{"formula": "ordered Mg0.5Zn0.5O", "sg": "P4/mmm, tetragonal", "case": "uniaxial strain ∥ [110]: -3%", "xc": "rigid-ion Morse (force field)", "strain energy per atom [meV/atom]": 7.454, "uniaxial stress σ (positive in tension) [GPa]": -9.102}
{"formula": "Ga3Al3P2Sb4", "sg": "P3m1, trigonal", "case": "uniaxial strain ∥ [11-20]: -0.75%", "xc": "PET-OMat-S (machine-learned potential)", "strain energy per atom [meV/atom]": 0.427, "uniaxial stress σ (positive in tension) [GPa]": -0.642}